Re at the [-111] Σ13 (431) symmetric tilt grain boundary in bcc Mo, most favorable segregation site, 1 solute per 1.01 nm² | r2SCAN | shortest Re-Mo distance from the solute: 2.50 Å | Bader charge of the Re solute: -0.91 e | Voronoi volume of the Re solute: 15.4 Å³